Calculated properties

Na3GaH6 in No. 36 / DFT-r2SCAN / hole effective mass along [001] 0.90 m₀ / m_h* along a 8.2 m₀ / m_h* along b 18 m₀
LaB2C2 in No. 127 / DFT-r2SCAN / B NQCC (absolute value) 1.53 MHz / highest nuclear quadrupole resonance frequency of boron 0.770 MHz / principal EFG component V_zz at the C site 2.07 ×10²¹ V/m² / η of the EFG at C 0.08
Fe2Ni5Rh5 in C2/m / DFT-r2SCAN / average net Bader charge per Fe atom 0.61 e / average net Bader charge per Ni atom 0.09 e / average net Bader charge per Rh atom -0.34 e
SrTi2Nb2O6 in No. 123 / r²SCAN+U / ħω_p 1.98 eV / square root of the mean-square Fermi velocity 3.68 ×10⁵ m/s / product of electrical resistivity ρ and carrier mean free path λ 50.4 ×10⁻¹⁶ Ω m² / minimum plasma frequency 0.95 eV / ω_p,max 2.33 eV / resistivity–mean free path product along the best axis 38.1 ×10⁻¹⁶ Ω m²